DFT results

scalar-relativistic LDA gives the Mn–Hg pair (neutral atoms, isolated) (lowest-lying state found, measured from the free-atom dissociation limit) (remark: not checked against measurements) an energy relative to the separated atoms at R = 0.3 Å of 10948.0 eV, an energy relative to the separated atoms at R = 0.35 Å of 7249.8 eV, an energy relative to the separated atoms at R = 0.4 Å of 4926.0 eV, an energy relative to the separated atoms at R = 0.45 Å of 3465.8 eV, an energy relative to the separated atoms at R = 0.5 Å of 2507.0 eV and an energy relative to the separated atoms at R = 0.6 Å of 1362.3 eV.

HSE06 + transition-state theory with a kT/h prefactor predicts that missing N atom near the interface of an Al2O3 film on GaN(0001) (0.9 Å into the GaN from interface 2, the N face, (000-1), of GaN against Al2O3, total charge +2, reaction: H in the N vacancy → the vacancy + H on a nearby anion) (remark: one path at one site in one model; the products have a lower arrangement; not checked against measurements) has a base-10 logarithm of the reverse rate constant (s⁻¹) including zero-point energy at 125 °C of 9.8 and a base-10 logarithm of the reverse rate constant (s⁻¹) including zero-point energy at 400 °C of 11.3.

RPBE on rescaled r²SCAN geometries gives a free-standing 0.61 nm thick (100) film of Al3Sc [Pm-3m] (3 atomic layers, both faces Al-terminated, with 6 O atoms/nm² adsorbed in an ordered layer on the top face) a Fermi-level DOS normalized per conductor atom of 0.482 states/(eV atom).

r²SCAN predicts that the recoil ejection of NH from the surface of AlN(10-10), with one F on each top Al and one H on each top N (outward momentum normal to the surface imparted to the entire NH moiety, attached via 3 N–Al bonds with its N lying 1.60 Å beneath the topmost atom, 0.93 nm² simulation cell, 0 K) (remark: not checked against measurements) has a neutral NH removal energy at frozen geometry of 8.10 eV.

LAK on r²SCAN geometries gives an O atom (bonded to 1 In, 2 Ga and 1 Zn; 2.61 Å from the defect) at an O vacancy holding two H (charge +2; as one H on metal and a hydroxyl; the missing O was bonded to 3 In and 1 Zn; nearest metals In at 2.1 Å, In at 2.1 Å, In at 2.6 Å, Zn at 2.7 Å and Ga at 3.2 Å) in a-InGaZnO4 obtained at a quenching rate of 3 K ps⁻¹ (remark: such values missed their lab check; a learned potential made the glass) a ¹⁷O quadrupolar coupling constant C_Q of 2.01 MHz.

rev-vdW-DF2//r²SCAN+rVV10 gives the reaction [C7H18NO2Si]* + Ru(tmm)(CO)3 → [C7H18NO2Si]Ru(tmm)(CO)2* + CO (Ru(tmm)(CO)3 = tricarbonyl(trimethylenemethane)ruthenium) at a full inhibitor layer of (3-aminopropyl)triethoxysilane (bound by APTES + H* → SiC7H18NO2* + C2H6O; 1.4 per nm²) on amorphous SiO2 with 4.1 OH per nm² (1.45 nm² cell) (remark: not checked against measurements; an unconfirmed saddle; one patch of a glass that a learned potential made; other bonds change too; the slab has a lower form) a transition-state energy relative to the separated reactants of 1.02 eV and an activation barrier from the adsorbed state of 1.56 eV.

r²SCAN-D4//ωB97X-D3(BJ) gives the gas-phase dissociation RhCp(C2Me2)(CO) → Rh(C2Me2)(CO) + Cp (C2Me2: 2-butyne) (remark: not checked against measurements) a 0 K bond dissociation energy of 3.31 eV.

RPBE//r²SCAN+rVV10 gives the reaction Zn* + 2 F* + Hacac(g) → Zn vacancy + ZnF(acac)(g) + HF(g) at a top Zn atom (originally bonded to 5 F) on ZnF2(110) (lateral cell area of 1.65 nm²) (remark: r2SCAN+rVV10 missed its lab check on which materials etch) an overall reaction energy, normalized per atom removed of 1.56 eV.

RPBE on rescaled r²SCAN geometries gives one additional N atom incorporated in an amorphous W2N matrix (in one cell, at the highest saddle of the easiest endless path, with nearby atoms W 1.96, W 2.00, W 2.25, W 2.30, W 2.33 Å away, without zero-point energy) (remark: not checked against measurements; exchange with the host's own atoms wasn't searched, and may be easier; for H in metallic glasses such barriers are mostly above the measured ones; a learned potential made the glass) an activation energy for permeation per atom relative to N2 gas of 0.77 eV and an activation barrier for diffusion of 1.70 eV.

ωB97X-D3(BJ) gives gaseous Mo(CO)3(CNMe)⁺ (doublet, cation of: tricarbonyl(methyl isocyanide)molybdenum) a length of the shortest bond between central Mo and ligand C of 1.967 Å, a longest Mo(center)–C(ligand) distance of 2.180 Å, a smallest C–Mo–C bond angle of 82 deg and a max. bond angle C-Mo-C of 176 deg.

HSE06 on r²SCAN geometries predicts that an O atom (bonded to 2 In and 2 Zn; 3.94 Å from the defect) at interstitial H (charge +1; as a hydroxyl; nearest metals Zn at 2.4 Å, Zn at 2.5 Å, In at 2.6 Å, In at 2.7 Å and In at 2.9 Å) in indium zinc oxide (amorphous, 2 In per 1 Zn) (remark: such values missed their lab check; a learned potential made the glass) has a ¹⁷O quadrupolar coupling constant C_Q of -0.66 MHz.

r²SCAN on HSE06 geometries predicts that a Fe_Si center in sinoite (Si2N2O) (charge -1, spin 5/2, about C1 symmetry, nucleus: Si with 1 O at 1.63 Å and 3 N at 1.67 to 1.74 Å, 2.99 Å from the atom with the most spin) has a net unpaired spin inside the atomic Voronoi polyhedron of 0.017 electrons.

r²SCAN on r²SCAN+rVV10 geometries gives a surface Co atom (bonded to 7 Si, and to Si of the adsorbate; 0.5 Å below the adsorbate-free surface's top heavy atom; one of 2 alike) beside reacted trisilylamine (split into H7NSi3 (on Co and Si), H (on Co) and H (on Co and Si)) on clean Si-Co-Si trilayer-terminated CoSi2(111) (adsorbed at a surface density of 0.91 × 10¹⁴ per cm²) (remark: other products may be lower) an initial-state Bader charge of Co (no core hole) of -1.24 e and an atoms-in-molecules (AIM) charge on Co with the core vacancy present and its charge counted of -0.92 e.

rev-vdW-DF2 predicts that the band of the rock of BH2 bonded to two Si (mixed with the twist of BH2 bonded to two Si; one mode per cell) at the reacting site after the step B2H6(g) → BH3* + BH3(g) (at the two atoms of one dimer (bare Si and bare Si)) on otherwise H-terminated Si(001)-2×1 (lateral cell size 2.4 nm²) (remark: the product may have lower forms) has a harmonic vibrational wavenumber ν̃ of 578 cm-1.

harmonic transition-state theory on RPBE//rev-vdW-DF2 predicts that *CoH(PF3)4 → *Co(PF3)4 + *H on the Al/Co-terminated CoAl(110) facet has a log10 of the reverse rate constant in s⁻¹ at 300 °C, per site at unit coverages of 6.7 and a log10 of the reactive sticking coefficient at 300 °C of -13.5.

HSE06 on r²SCAN geometries gives β-Ga2O3 (space group C2/m) doped with 1.6×10²¹ cm⁻³ In (4.17% substitution on the Ga sublattice) (uncharged dopants in a regular array, each next to 6 oxygen atoms, r2SCAN lattice as before doping, mirror-only site symmetry, SOC ignored) (remark: not checked against measurements) an electron–dopant scattering potential (rms matrix element × cell volume) for states 0.67 Å⁻¹ apart and 1.21 eV from the band edge of 5 eV Å³.

ωB97M-V//PBE0-D3(BJ) predicts that the gas-phase reaction MoCl5 → MoCl4 + Cl has a ΔH_r(T = 298 K) of 165.0 kJ mol⁻¹.

GGA-PBEsol predicts that Ir on Ni's site in B2 NiAl [Pm-3m] (remark: not checked against measurements) has a ΔE^f (hydrostatic, ΔV/V_0 = -1.5%) of 73 meV, a ΔE^f (hydrostatic, ΔV/V_0 = +1.5%) of -67 meV, a change in defect formation energy at -2% biaxial strain in the (001) plane of 86 meV, a change in defect formation energy at +2% biaxial strain in the (001) plane of -49 meV, a ΔE_f at -1% strain under uniaxial stress along [100] of 12 meV and a ΔE_f at +1% strain under uniaxial stress along [100] of -8 meV.

r²SCAN on r²SCAN+rVV10 geometries predicts that one Ne atom in Al2O3 in non-crystalline form (bottleneck in one glass cell, ring composition 5 Al + 5 O, center-to-nearest-atom distance 1.82 Å in the unperturbed host, shortest contact r(Ne···Al) = 2.01 Å) (remark: not checked against measurements; a learned potential made the glass) has an overall permeation barrier along the optimal minimum-energy path (MEP) through the glass, referenced to the isolated gas species of 2.70 eV and a diffusion barrier (highest point on the lowest-barrier path through the glass, relative to the lowest-energy site) of 2.49 eV.

r²SCAN+rVV10//rev-vdW-DF2 predicts that the surface reaction Al(CH3CH(CH2)CH3)2(ads) + TiBr4(ads) → Al(CH3CH(CH2)CH3)2Br(ads) + TiBr3(ads) on Al-terminated γ-TiAl(110) (remark: this method puts whole depositions too far uphill; the energy of spin polarization is rev-vdW-DF2's; the slab's lower magnetic state isn't used) has a reaction energy at infinite separation of the adsorbed species of 0.23 eV.

CCSD(T)//ωB97X-D3(BJ) gives F atom loss from gaseous Si(SiH3)F3 to form Si(SiH3)F2 (remark: not checked against measurements) a 0 K bond dissociation energy of 6.91 eV.

GGA-PBEsol predicts that interfacial Ta in the Rh(111)/Al2O3(0001) coincidence interface (alpha polymorph of Al2O3, Al-terminated) (A = 0.75 nm² per solute, coincidence lattice of 3:1 surface meshes, azimuthal rotation 30°, Al2O3 strained by -2.2% and -2.2%) (remark: not checked against measurements; an idealized interface, with no sites tried inside the Al2O3; the cell's two interfaces act on each other across the thin layer) has an impurity segregation energy from substitutional solution in bulk rhodium, energetically most favourable site (negative if bound) of -0.35 eV.

r²SCAN gives a Ga atom (neighbours O at 1.86, 1.89, 2.01 and 2.27 Å; nearest metal Zn at 3.00 Å; 1.81 Å from the defect) with the most spin in its sphere at an O vacancy holding one H (charge 0; as H on metal; the missing O was bonded to 2 Ga and 1 Zn; nearest metals Ga at 1.8 Å, Ga at 2.0 Å, Zn at 2.1 Å, Ga at 2.9 Å and Ga at 3.6 Å) in amorphous In-Ga-Zn-O (In:Ga:Zn = 1:4:1) (remark: a learned potential made the glass; it may ionize in a larger cell; this form is never the stable one in HSE06) a s-orbital spin population in the atom's PAW sphere of 0.191 electrons, a spin-up minus spin-down p occupancy of the atom's PAW sphere of 0.106 electrons and a net spin of d character in the atom's projector augmented-wave sphere of -0.001 electrons.

rev-vdW-DF2 predicts that the reaction SiH3Cl* → SiH3* + Cl* on Si-terminated C54-TiSi2(111) precovered with 10.3 Cl per nm² (simulation cell of 1.36 nm² in the surface plane) (remark: not checked against measurements; the surface itself rearranges; the layer rearranges into a lower form than its reference; the layer has a lower arrangement that the search missed; may include a further rebuilding of the surface) has a reaction energy at infinite separation of the adsorbed species of 0.75 eV.

r²SCAN + SOC predicts that MoTe2 [P21/m, no. 11] (r2SCAN cell and atomic positions, with c > a > b) (remark: without dispersion, so weakly bound layers or chains may lie too far apart; its Fermi surface is small, so slight doping could change this greatly) has a mean Fermi velocity v_F of 2.27 ×10⁵ m/s.

HSE06 on r²SCAN+rVV10 geometries predicts that anatase TiO2 with 2 In for Ti and 1 O vacancy in 24 formula units (lowest arrangement found, stress-free, space group Pmm2) (remark: not checked against measurements) has a calculated electronic band gap of 3.7 eV.

r²SCAN with semicore states predicts that an O atom (bonded to 2 In and 2 Zn at 2.01 to 2.19 Å) in indium zinc oxide (amorphous, 1 In per 1 Zn) (no defects, quench #3) (remark: such values missed their lab check; a learned potential made the glass) has a ¹⁷O quadrupolar coupling constant C_Q of -0.67 MHz.

RPBE on r²SCAN+rVV10 geometries predicts that a polar Pca2_1 Hf0.5Zr0.5O2(001) slab between two TiN(110) electrodes held at the same potential (t_FE = 8 cation layers, ordered cations, B1-TiN strained to the FE lattice, abrupt monodomain model, P vs. cubic fluorite) (remark: the same calculation in r2SCAN+rVV10 missed its lab check; includes any change in the interface's bonding) has a change in the interfacial barrier E_C − E_F on ferroelectric switching (P away from minus toward the electrode) of 1.04 eV.

HSE gives a F_O center in alpha-quartz GeO2 [P3121, no. 152] (charge 0, spin 1/2, about C1 symmetry, nucleus: O with 2 Ge at 1.73 to 1.78 Å, 1.78 Å from the atom with the most spin) (remark: this charge is never the stable one) a ¹⁷O A_iso of -86.4 MHz, a uniaxial hyperfine constant b of the oxygen-17 nucleus (A∥ = a + 2b) of -13.8 MHz, a nuclear quadrupole coupling constant of ¹⁷O of -7.54 MHz, an asymmetry parameter of the electric-field-gradient (EFG) tensor of 0.45, a net unpaired spin inside the atomic Voronoi polyhedron of 0.084 electrons and a s-orbital spin population in the atom's PAW sphere of 0.010 electrons.

r²SCAN on HSE06 geometries predicts that the C_O–H_i complex in monoclinic Ga2O3 (charge 0, spin 1/2, on the O site with 3 Ga at a mean 1.91 Å, about Cs symmetry, nucleus: C with 1 H at 1.08 Å and 3 Ga at 1.91 to 2.09 Å, part of the defect and with the most spin) (remark: this charge is never the stable one; in a test radical the isotropic part was over 25% off the all-electron value) has a carbon-13 contact hyperfine coupling of 98.1 MHz and a ¹³C anisotropic hyperfine parameter b (A∥ = a + 2b) of 61.2 MHz.

rev-vdW-DF2 gives adsorbed CH3N(CH)CH2 on the Ni-terminated (100) surface of δ-Ni2Si (axis convention b < a < c) an adsorbate net charge from Bader charge analysis of -0.16 e, an adsorption-induced work function change at a coverage of one adsorbate per 1.05 nm² of -0.89 eV and a highest harmonic vibrational frequency of the adsorbate of 3058 cm-1.

transition-state theory on r²SCAN+rVV10 (no better than guessing on published processes) predicts that the initial uptake of MoO2Cl2 after the inhibitor butanal (100 Pa; a full layer wherever it stays) on clean Mo(110) vs. hydroxylated m-ZrO2(-111) with 4.5 bridging OH/nm² (precursor pressure at the surface 10 Pa) (remark: this method missed its lab check on sticking probabilities; first steps on ideal surfaces, not a film's selectivity; this approach missed its lab check on selectivity; uptake on Mo(110) is rough; uptake on ZrO2 is rough) has a log10 of the ratio of the uptake rate on Mo(110) to that on ZrO2 at 250 °C of -10.8, a log10 of the ratio of the uptake rate on Mo(110) to that on ZrO2 at 400 °C of -9.4 and a log10 of the ratio of the uptake rate on Mo(110) to that on ZrO2 at 550 °C of -8.5.